Simulation summary

Calculations on AgAlBrCl3 (P1, no. 1) with r²SCAN+rVV10 yield a volume of 27.7 Å³ per atom. Calculations on Ca2Pd4Sn3Ge (P-4m2, no. 115) with r²SCAN yield a volume of 21.5 Å³ per atom. Calculations on MgPd2Ag (P4/mmm, no. 123) with r²SCAN yield a volume of 15.8 Å³ per atom. With r²SCAN, we obtain for Na2ZnV2O7 (P-42_1m, no. 113) a volume of 14.3 Å³ per atom. With r²SCAN, we obtain for La2PdAg (Amm2, no. 38) a volume of 27.2 Å³ per atom. With r²SCAN, we obtain for Hf3NiAl2N (Fd-3m, no. 227) a volume of 14.9 Å³ per atom. Calculations on half-Heusler DyNiBi with r²SCAN yield a volume of 22.1 Å³ per atom. With r²SCAN+U, we obtain for SrNiOsO6 (P312) a volume of 13.6 Å³ per atom. With r²SCAN+rVV10, we obtain for Ba5La3Se8 (R-3m, no. 166) a volume of 32.4 Å³ per atom. With r²SCAN, we obtain for Cs2PdHg2H4 (I4/mmm, no. 139) a volume of 24.3 Å³ per atom. Calculations on Fe4S5 (P4/n) with r²SCAN+rVV10 yield a volume of 20.1 Å³ per atom. With r²SCAN, we obtain for LaPt2SnSi (P4/nmm, no. 129) a volume of 20.3 Å³ per atom.